{"compound": "ThCo₂As₂ (thorium cobalt arsenide)", "system": "(100) slab, around 8 Å in thickness, indices relative to the ordered structure's axes, outermost Co exchanged for Ni", "method": "r2SCAN", "density of states within about 0.2 eV of the Fermi level [states/eV per atom]": 0.498, "spin polarisation near the Fermi level [%]": -3.85, "largest spin moment on one atom [μB]": 0.905}
{"compound": "BiSb₅Te₉", "space_group": "Cm", "system": "2D slab, 2-layer", "method": "PBE+D3(BJ)", "electron affinity [eV]": 4.29}